Computed values

[DFT (r2SCAN)] Pt4Cu2In2B [I4/mmm]: states at the Fermi level = 0.40 per eV per atom
[DFT (r2SCAN)] Cu12ZnAl3 [P4/mmm]: states at the Fermi level = 0.30 per eV per atom
[DFT (r2SCAN)] MgGa [P4/mmm]: states at the Fermi level = 0.31 per eV per atom
[DFT (r2SCAN)] YZr4N4 [I4/m]: states at the Fermi level = 0.33 per eV per atom
[DFT (r2SCAN)] Sc4CoCu2 [Cmmm]: states at the Fermi level = 0.49 per eV per atom
[r²SCAN+rVV10] BaSrCuGa [R3m]: states at the Fermi level = 0.78 per eV per atom
[DFT (r2SCAN)] Sc3RhIn3Sn2 [P-62m]: states at the Fermi level = 0.33 per eV per atom
[DFT (r2SCAN)] Zn2Al3 [C2/m]: states at the Fermi level = 0.36 per eV per atom
[DFT (r2SCAN)] Mg3Ru2 [P4_132]: states at the Fermi level = 0.36 per eV per atom
[DFT (r2SCAN)] BaSrAgZn [Amm2]: states at the Fermi level = 0.79 per eV per atom
[DFT (r2SCAN)] RhIrZn2 [Cm]: states at the Fermi level = 0.30 per eV per atom
[DFT (r2SCAN)] Ca2Au15Sb2 [R-3m]: states at the Fermi level = 0.29 per eV per atom